DFT results

Task: estimate the r²SCAN result for a Fe-for-Ni substitution in Ir₃LaNi₂ (space group #191) (1/12 substitution).
Answer: a-axis lattice constant 5.292 Å, c lattice constant 4.028 Å, average bond length at the dopant site (6 nearest neighbors) 2.535 Å and per-atom volume change ΔV/V_0 0.492 %

Q: What does PBEsol give for a Ti-for-Gd substitution in M'-gadolinium tantalate (1/4 substitution)?
A: The computed max. energy gap near E_F is 3.178 eV and the computed ε(lowest unoccupied) − ε(highest occupied) is 0.094 eV.

Q: What does HSE03 give for a P-for-O substitution (next to 1 V) in α-O₄Sr₂V (space group #139) (1/20 substitution)?
A: The net spin magnetization integrated over the cell is 4 Bohr magnetons and the maximum site-projected spin moment is 0.827 Bohr magnetons.

Q: What does r²SCAN give for a neutral missing S atom in AuLaSSrTe₂ (space group #63) (36-atom cell, chemical potentials of the pure elements)?
A: The ΔE_f is 2.4 eV.

Q: What does r2SCAN+D3(BJ) give for a Bi-for-S substitution (next to 3 Pt) in a sheet of Pt₃S₂Se₆V (1/6 substitution) (remark: doubtful: it includes the strain energy of another functional's geometry)?
A: The substitution energy is 1.1 eV.

Task: estimate the r2SCAN+SOC result for As₂MgPd₇Sb₂ (space group #12).
Answer: D(E) averaged from about 0.4 eV below to about 0.4 eV above E_F 0.421 states/eV per atom

Task: estimate the HSE06 result for Cu₅Ni₇ (space group #25) (remark: doubtful: it includes the strain energy of another functional's geometry).
Answer: formation energy 0.0 eV per atom

Task: estimate the HSE12s result for TaNbN2 (space group P3m1).
Answer: D(E) averaged from about 0.4 eV below to about 0.4 eV above E_F 0.145 states/eV per atom

Task: estimate the r2SCAN+D3(BJ)-ATM result for a neutral S-on-Se antisite (site 7 of 7) in Zn8SSe7 (space group R3m) (48-atom cell, from the pure elements).
Answer: ΔE_f -0.4 eV

Q: What does HSE06 give for a neutral missing F atom (site 1 of 2) in CsF₅Pd₂ (space group #15) (32-atom cell, chemical potentials of the pure elements) (remark: doubtful: it includes the strain energy of another functional's geometry)?
A: The ΔE_f is -1.3 eV.

Task: estimate the PBEsol result for Bi₂CsO₅Rb (space group #1).
Answer: average high-frequency dielectric constant 4.774 and mean long-wavelength refractive index 2.185

Task: estimate the PBEsol result for a (101) film of Ca2ScPd3 (about 10 Å thick (on the ordered crystal's own axes), with Sr for the outermost Ca).
Answer: avg. NN distance r_NN 2.767 Å, thickness excluding van der Waals radii 8.618 Å and nearest-neighbour distance from a substitution site to the rest of the slab 2.902 Å

Q: What does HSE12s give for As₂Cu₂Sr(100) surface (space group #129) (6.4 Å slab)?
A: The D(E) averaged from about 0.2 eV below to about 0.2 eV above E_F is 0.391 states/eV per atom.

Task: estimate the r2SCAN+D3(BJ) result for an In-for-Sn substitution (site 2 of 4) in S₇Sn₄Te (space group #6) (25% In-doped) (remark: doubtful: the average over energy may be far from the value at the Fermi level itself, and can even change the other way).
Answer: D(E) averaged from about 0.4 eV below to about 0.4 eV above E_F 0.226 states/eV per atom

Q: What does BEEF-vdW give for AlGe₂La(001) surface (space group #63) (7.1 Å slab) (remark: doubtful)?
A: The D(E) averaged from about 0.2 eV below to about 0.2 eV above E_F is 0.403 states/eV per atom.

Q: What does HSE06 give for Fe₂NiPd₅ (space group #139)?
A: The computed VBM–CBM gap is 0.0 eV.

Q: What does PBEsol give for a Cd-for-Pd substitution (site 1 of 3) in As₃InPd₄Sr₂ (space group #21) (1/12 substitution)?
A: The D(E) averaged from about 0.4 eV below to about 0.4 eV above E_F is 0.486 states/eV per atom.

Q: What does r2SCAN+SOC give for a neutral missing Al atom (site 2 of 3) in AgAl₄Pt₃Sr₂ (space group #115) (30-atom cell, chemical potentials of the pure elements) (remark: doubtful: it includes the strain energy of another functional's geometry)?
A: The ΔE_f is 2.1 eV.

Q: What does HSE06 give for CaSb(101̄0) surface (space group #194) (16.4 Å slab)?
A: The computed VBM–CBM gap is 0.0 eV.

Task: estimate the LDA result for Mg4YPt5 (space group P4/mmm).
Answer: D(E) averaged from about 0.4 eV below to about 0.4 eV above E_F 0.312 states/eV per atom

Q: What does MS0 give for niobium oxide arsenate(100) surface (space group #85) (13.2 Å slab)?
A: The IP is 8.1 eV.

Q: What does HSE06 give for CrPd₈(100) surface (space group #139) (4.1 Å slab) (remark: not the ground state; doubtful: it includes the strain energy of another functional's geometry)?
A: The surface energy σ is 1.5 J/m2.

Task: estimate the PBEsol result for a neutral missing Ta atom in C₄TaTi₃ (space group #65) (48-atom supercell).
Answer: D(E) averaged from about 0.4 eV below to about 0.4 eV above E_F 0.238 states/eV per atom

Q: What does rev-vdW-DF2 give for a neutral missing Ge atom (next to 10 Ni) in CoGe₄Ni₆ (space group #156) (33-atom cell, chemical potentials of the pure elements) (remark: doubtful: it includes the strain energy of another functional's geometry)?
A: The ΔE_f is 0.7 eV.